Calculated properties

non-crystalline SiOCN with 11 atom % H (represented by Si40O40N18C10H14), reaction Si-N + H2S → Si-SH + H-N of one molecule with one Si-N bond, for a single 1.72 Å bond selected for its low transition-state energy, attacked Si coordinated by 1 O and 3 N, leaving N by 1 H and 2 Si at 116° and 116° to that bond; r2SCAN+rVV10 (remark: the glass is a bond-switching model); ΔE_ZPE (free gas + empty glass → pre-reactive complex): 0.05 eV